Calculated properties

Q: What does r2SCAN give for an O atom (bonded to 1 Ga and 2 Zn; 1.81 Å from the defect) at interstitial H (charge +1; as a hydroxyl; nearest metals Zn at 2.3 Å, Ga at 2.6 Å, Ga at 2.7 Å, In at 2.9 Å and Zn at 2.9 Å) in amorphous oxide with a metal composition of In:Ga:Zn = 1:1:4 (remark: such values missed their lab check; a learned potential made the glass)?
A: The quadrupole coupling C_Q of ¹⁷O is 4.25 MHz and the field-gradient asymmetry η is 0.67.

Q: What does r2SCAN give for an O atom (bonded to 4 Zn; 2.70 Å from the defect) at interstitial H (charge -1; as H on metal; nearest metals Zn at 1.7 Å, Zn at 1.7 Å, Zn at 3.1 Å, Zn at 3.1 Å and Zn at 3.3 Å) in amorphous oxide with a metal composition of In:Ga:Zn = 1:3:6 (remark: such values missed their lab check; a learned potential made the glass; usually not the lowest form at this charge)?
A: The quadrupole coupling C_Q of ¹⁷O is 2.33 MHz and the field-gradient asymmetry η is 0.37.

Task: estimate the HSE06 on r²SCAN geometries result for an O atom (bonded to 1 Ga and 2 Zn; 1.73 Å from the defect) at interstitial H (charge +1; as a hydroxyl; nearest metals Ga at 2.4 Å, Ga at 2.5 Å, Zn at 2.8 Å, Zn at 2.8 Å and Ga at 3.0 Å) in amorphous Ga-Zn oxide (Ga:Zn = 1:1) (remark: such values missed their lab check; a learned potential made the glass).
Answer: quadrupole coupling C_Q of ¹⁷O 2.83 MHz

Task: estimate the r2SCAN result for an O atom (bonded to 1 In and 2 Ga; 3.79 Å from the defect) at interstitial H (charge +1; as a hydroxyl; nearest metals Ga at 2.3 Å, Ga at 2.4 Å, In at 2.8 Å, Ga at 2.9 Å and In at 3.0 Å) in amorphous oxide with a metal composition of In:Ga:Zn = 1:2:1 (remark: such values missed their lab check; a learned potential made the glass; includes a lasting rearrangement of the glass).
Answer: quadrupole coupling C_Q of ¹⁷O 5.24 MHz and field-gradient asymmetry η 0.29

Q: What does LAK on r²SCAN geometries give for an O atom (bonded to 3 In and 1 Ga; 2.61 Å from the defect) at an O vacancy holding one H (charge -1; as H on metal; the missing O was bonded to 2 In and 1 Ga; nearest metals Ga at 1.6 Å, In at 1.7 Å, In at 2.4 Å, Zn at 3.3 Å and Zn at 3.7 Å) in amorphous oxide with a metal composition of In:Ga:Zn = 5:1:6 (remark: such values missed their lab check; a learned potential made the glass; it may ionize in a larger cell; metals trap two of the electrons, and in HSE06 such forms are almost never as stable as charge +1)?
A: The quadrupole coupling C_Q of ¹⁷O is -3.36 MHz.

Q: What does LAK on r²SCAN geometries give for an O atom (neighbours Ga at 1.88 Å (which has 4 O), Ga at 1.95 Å (5 O), Ga at 1.95 Å (4 O); 3.85 Å from the defect) at an O vacancy (charge 0; the missing O was bonded to 2 Ga and 1 Zn; nearest metals Ga at 1.5 Å, Ga at 1.6 Å, Zn at 2.7 Å, Ga at 3.0 Å and Ga at 3.5 Å) in amorphous In-Ga-Zn oxide (In:Ga:Zn = 1:4:1) (remark: such values missed their lab check; a learned potential made the glass)?
A: The quadrupole coupling C_Q of ¹⁷O is 5.22 MHz and the field-gradient asymmetry η is 0.35.

Q: What does HSE06 on r²SCAN geometries give for an O atom (bonded to 4 Zn; 3.47 Å from the defect) at an O vacancy holding two H (charge 0; as two H on metals; the missing O was bonded to 2 In and 2 Zn; nearest metals Zn at 1.8 Å, In at 2.2 Å, In at 2.4 Å, Zn at 2.6 Å and Ga at 3.3 Å) in amorphous oxide with a metal composition of In:Ga:Zn = 1:1:2 (remark: such values missed their lab check; a learned potential made the glass)?
A: The quadrupole coupling C_Q of ¹⁷O is -1.81 MHz.

Task: estimate the LAK on r²SCAN geometries result for an O atom (bonded to 3 Ga; 3.02 Å from the defect) (the higher in coupling of 2 such) at an O vacancy with one H 2.0 Å away (charge -1; as H on metal; the missing O was bonded to 3 Ga; the metals nearest to the vacant site are Ga at 1.2 Å, Ga at 1.5 Å, Ga at 2.9 Å, Ga at 3.3 Å and Ga at 3.5 Å) in a-GaZnO (Ga:Zn = 5:1) (remark: such values missed their lab check; a learned potential made the glass; metals trap two of the electrons; includes a lasting rearrangement of the glass).
Answer: quadrupole coupling C_Q of ¹⁷O 5.78 MHz

Task: estimate the r2SCAN result for an O atom (bonded to 3 In; 2.89 Å from the defect) at interstitial H (charge -1; as H on metal; nearest metals In at 1.8 Å, In at 2.6 Å, In at 2.9 Å, In at 3.0 Å and In at 3.1 Å) in amorphous oxide with a metal composition of In:Ga:Zn = 10:1:1 (remark: such values missed their lab check; a learned potential made the glass; the structure isn't a minimum in HSE06; usually not the lowest form at this charge; the sign means little, as η is near 1).
Answer: quadrupole coupling C_Q of ¹⁷O -5.35 MHz and field-gradient asymmetry η 0.98

Q: What does r2SCAN give for an O atom (bonded to 1 Ga and 3 Zn; 3.15 Å from the defect) at interstitial H (charge +1; as a hydroxyl; nearest metals In at 2.7 Å, In at 2.8 Å, Zn at 2.8 Å, Zn at 2.8 Å and Ga at 3.1 Å) in amorphous oxide with a metal composition of In:Ga:Zn = 2:1:3 (remark: such values missed their lab check; a learned potential made the glass; includes a lasting rearrangement of the glass)?
A: The quadrupole coupling C_Q of ¹⁷O is 3.46 MHz and the field-gradient asymmetry η is 0.81.

Task: estimate the HSE06 on r²SCAN geometries result for an O atom (bonded to 1 In and 2 Ga; 3.84 Å from the defect) at interstitial H (charge +1; as a hydroxyl; nearest metals Ga at 2.3 Å, In at 2.6 Å, In at 2.8 Å, Ga at 3.1 Å and In at 3.2 Å) in amorphous oxide with a metal composition of In:Ga:Zn = 2:1:1 (remark: such values missed their lab check; a learned potential made the glass; includes a lasting rearrangement of the glass).
Answer: quadrupole coupling C_Q of ¹⁷O 6.27 MHz

Task: estimate the r²SCAN with semicore states result for an O atom (bonded to 2 In, 1 Ga and 1 Zn at 1.87 to 2.21 Å) in amorphous oxide with a metal composition of In:Ga:Zn = 3:2:1 (defect-free, quenched sample 3) (remark: such values missed their lab check; a learned potential made the glass; the sign means little, as η is near 1).
Answer: quadrupole coupling C_Q of ¹⁷O -2.84 MHz

Q: What does HSE06 on r²SCAN geometries give for an O atom (bonded to 2 In and 2 Zn; 2.92 Å from the defect) at interstitial H (charge -1; as H on metal; nearest metals Zn at 1.8 Å, In at 1.9 Å, Zn at 2.3 Å, Zn at 2.9 Å and In at 3.5 Å) in a-InZnO (In:Zn = 2:1) (remark: such values missed their lab check; a learned potential made the glass; usually not the lowest form at this charge)?
A: The quadrupole coupling C_Q of ¹⁷O is 0.75 MHz.

Q: What does LAK on r²SCAN geometries give for an O atom (bonded to 2 In and 2 Zn; 3.27 Å from the defect) at an O vacancy (charge +2; the missing O was bonded to 2 Ga and 2 Zn; nearest metals Ga at 2.1 Å, Zn at 2.2 Å, Zn at 2.3 Å, Ga at 2.4 Å and In at 3.4 Å) in amorphous InGaZnO4 generated with a cooling rate of 3 K/ps (remark: such values missed their lab check; a learned potential made the glass; the sign means little, as η is near 1)?
A: The quadrupole coupling C_Q of ¹⁷O is -1.88 MHz.

Task: estimate the HSE06 on r²SCAN geometries result for an O atom (bonded to 3 In and 1 Zn; 3.72 Å from the defect) at interstitial H (charge +1; as a hydroxyl; nearest metals Ga at 2.5 Å, In at 2.6 Å, In at 2.6 Å, In at 2.9 Å and In at 3.1 Å) in amorphous oxide with a metal composition of In:Ga:Zn = 5:1:3 (remark: such values missed their lab check; a learned potential made the glass).
Answer: quadrupole coupling C_Q of ¹⁷O 1.91 MHz

Task: estimate the r²SCAN with semicore states result for an O atom (bonded to 2 Ga and 1 Zn at 1.84 to 1.91 Å) in a-GaZnO (Ga:Zn = 1:2) (defect-free, quenched sample 4) (remark: such values missed their lab check; a learned potential made the glass).
Answer: quadrupole coupling C_Q of ¹⁷O 3.67 MHz

Task: estimate the LAK on r²SCAN geometries result for an O atom (bonded to 3 In and 1 Ga; 3.18 Å from the defect) at an O vacancy (charge 0; the missing O was bonded to 2 Ga; nearest metals Ga at 1.6 Å, Ga at 1.7 Å, Ga at 2.6 Å, In at 3.3 Å and In at 3.5 Å) in a-InGaO (In:Ga = 1:2) (remark: such values missed their lab check; a learned potential made the glass).
Answer: quadrupole coupling C_Q of ¹⁷O 1.29 MHz

Task: estimate the LAK on r²SCAN geometries result for an O atom (bonded to 1 In and 2 Ga at 1.86 to 2.21 Å) in amorphous oxide with a metal composition of In:Ga:Zn = 1:3:2 (defect-free, quenched sample 8) (remark: such values missed their lab check; a learned potential made the glass).
Answer: quadrupole coupling C_Q of ¹⁷O 3.58 MHz

Task: estimate the LAK on r²SCAN geometries result for an O atom (bonded to 1 In and 2 Zn at 1.92 to 2.02 Å) in amorphous oxide with a metal composition of In:Ga:Zn = 2:3:1 (defect-free, quenched sample 4) (remark: such values missed their lab check; a learned potential made the glass).
Answer: quadrupole coupling C_Q of ¹⁷O 4.03 MHz

Q: What does r2SCAN give for an O atom (bonded to 1 In and 2 Ga; 3.88 Å from the defect) at an O vacancy (charge +2; the missing O was bonded to 3 Ga; nearest metals Ga at 1.8 Å, Ga at 2.0 Å, Ga at 2.3 Å, Ga at 2.5 Å and Ga at 3.2 Å) in a-InGaO (In:Ga = 1:5) (remark: such values missed their lab check; a learned potential made the glass; includes a lasting rearrangement of the glass)?
A: The quadrupole coupling C_Q of ¹⁷O is 4.32 MHz and the field-gradient asymmetry η is 0.15.

Q: What does LAK on r²SCAN geometries give for an O atom (bonded to 1 In and 2 Zn at 1.93 to 2.09 Å) in amorphous In-Zn oxide (In:Zn = 1:3) (defect-free, quenched sample 7) (remark: such values missed their lab check; a learned potential made the glass)?
A: The quadrupole coupling C_Q of ¹⁷O is -3.31 MHz.

Q: What does LAK on r²SCAN geometries give for an O atom (bonded to 2 In and 1 Ga; 3.47 Å from the defect) at an O vacancy (charge 0; the missing O was bonded to 3 In; nearest metals In at 1.6 Å, In at 1.8 Å, In at 2.3 Å, Ga at 3.6 Å and In at 3.8 Å) in a-InGaO (In:Ga = 3:1) (remark: such values missed their lab check; a learned potential made the glass)?
A: The quadrupole coupling C_Q of ¹⁷O is 3.87 MHz.

Q: What does LAK on r²SCAN geometries give for an O atom (bonded to 3 In and 1 Zn; 2.79 Å from the defect) at interstitial H (charge -1; as a hydroxyl; nearest metals Zn at 2.5 Å, In at 2.7 Å, In at 2.9 Å, In at 2.9 Å and In at 3.1 Å) in a-InZnO (In:Zn = 5:1) (remark: such values missed their lab check; a learned potential made the glass; it may ionize in a larger cell; metals trap two of the electrons, and in HSE06 such forms are almost never as stable as charge +1; includes a lasting rearrangement of the glass)?
A: The quadrupole coupling C_Q of ¹⁷O is 2.92 MHz.

Q: What does HSE06 on r²SCAN geometries give for an O atom (bonded to 3 In and 1 Zn; 3.68 Å from the defect) at interstitial H (charge -1; as H on metal; nearest metals Zn at 1.7 Å, Zn at 2.0 Å, In at 2.0 Å, In at 2.8 Å and Zn at 3.3 Å) in amorphous In-Zn oxide (In:Zn = 1:2) (remark: such values missed their lab check; a learned potential made the glass; it may ionize in a larger cell; usually not the lowest form at this charge)?
A: The quadrupole coupling C_Q of ¹⁷O is -2.73 MHz.

Task: estimate the LAK on r²SCAN geometries result for an O atom (bonded to 4 In; 3.90 Å from the defect) at interstitial H (charge +1; as a hydroxyl; nearest metals In at 2.6 Å, In at 2.6 Å, In at 2.6 Å, In at 2.7 Å and In at 2.8 Å) in In2O3 (amorphous) (remark: such values missed their lab check; a learned potential made the glass).
Answer: quadrupole coupling C_Q of ¹⁷O -1.86 MHz

Task: estimate the r²SCAN with semicore states result for an O atom (bonded to 1 Ga and 2 Zn at 1.78 to 1.98 Å) in a-GaZnO (Ga:Zn = 2:1) (defect-free, quenched sample 7) (remark: such values missed their lab check; a learned potential made the glass).
Answer: quadrupole coupling C_Q of ¹⁷O 5.21 MHz

Q: What does r²SCAN with semicore states give for an O atom (bonded to 1 In and 2 Ga at 1.87 to 2.16 Å) in a-InGaO (In:Ga = 1:1) (defect-free, quenched sample 5) (remark: such values missed their lab check; a learned potential made the glass)?
A: The quadrupole coupling C_Q of ¹⁷O is 5.71 MHz.

Task: estimate the r2SCAN result for an O atom (bonded to 1 Ga and 2 Zn; 3.67 Å from the defect) at an O vacancy (charge +2; the missing O was bonded to 2 Ga and 1 Zn; nearest metals Ga at 1.9 Å, Zn at 2.2 Å, Zn at 3.3 Å, Zn at 3.5 Å and Zn at 3.5 Å) in a-GaZnO (Ga:Zn = 1:5) (remark: such values missed their lab check; a learned potential made the glass; includes a lasting rearrangement of the glass).
Answer: quadrupole coupling C_Q of ¹⁷O 5.35 MHz and field-gradient asymmetry η 0.17

Q: What does r2SCAN give for an O atom (bonded to 3 In; 3.00 Å from the defect) at an O vacancy holding one H (charge +1; as H on metal; the missing O was bonded to 2 In and 1 Ga; nearest metals In at 2.0 Å, Ga at 2.0 Å, In at 2.1 Å, Ga at 3.2 Å and Zn at 3.6 Å) in amorphous In-Ga-Zn oxide (In:Ga:Zn = 2:1:2) (remark: such values missed their lab check; a learned potential made the glass; includes a lasting rearrangement of the glass)?
A: The quadrupole coupling C_Q of ¹⁷O is 3.95 MHz and the field-gradient asymmetry η is 0.27.

Q: What does HSE06 on r²SCAN geometries give for an O atom (bonded to 1 In and 4 Zn; 3.58 Å from the defect) at an O vacancy (charge +2; the missing O was bonded to 2 In and 2 Zn; nearest metals In at 2.4 Å, In at 2.5 Å, Zn at 2.6 Å, Zn at 2.6 Å and Zn at 3.4 Å) in a-InZnO (In:Zn = 1:5) (remark: such values missed their lab check; a learned potential made the glass)?
A: The quadrupole coupling C_Q of ¹⁷O is 2.97 MHz.

Q: What does HSE06 on r²SCAN geometries give for an O atom (bonded to 3 In; 2.76 Å from the defect) (the lower in coupling of 2 such) at an O vacancy holding one H (charge +1; as H on metal; the missing O was bonded to 2 In and 1 Ga; nearest metals Ga at 1.9 Å, In at 2.1 Å, In at 2.2 Å, In at 3.4 Å and In at 3.6 Å) in a-InGaO (In:Ga = 2:1) (remark: such values missed their lab check; a learned potential made the glass)?
A: The quadrupole coupling C_Q of ¹⁷O is 2.72 MHz.

Q: What does r2SCAN give for an O atom (bonded to 1 In, 1 Ga and 1 Zn; 3.09 Å from the defect) at an O vacancy holding two H (charge 0; as two H on metals; the missing O was bonded to 2 In, 1 Ga and 1 Zn; nearest metals In at 2.0 Å, In at 2.2 Å, Ga at 2.3 Å, Zn at 2.8 Å and Ga at 3.3 Å) in amorphous In-Ga-Zn oxide (In:Ga:Zn = 3:1:2) (remark: such values missed their lab check; a learned potential made the glass; includes a lasting rearrangement of the glass)?
A: The quadrupole coupling C_Q of ¹⁷O is 5.52 MHz and the field-gradient asymmetry η is 0.25.